First-principles data

Compound & Space group & Method & Remark & top zone-centre optical mode [1/cm] \\
\hline
Hf₂Ag₂ZnF₁₄ & C2/m & SevenNet-l3i5 (machine-learned potential) & without LO-TO splitting & 595 \\
NbRuCo₂ & Amm2 & PET-OMat-S (machine-learned potential) & without LO-TO splitting & 262 \\
Ba4N2HCl & R-3m & PET-OMAD-S (machine-learned potential) & without LO-TO splitting & 696 \\
Ca₂SrAl₂As₄ & C2/m & PET-MAD-S 1.6 (machine-learned potential) & without LO-TO splitting & 378 \\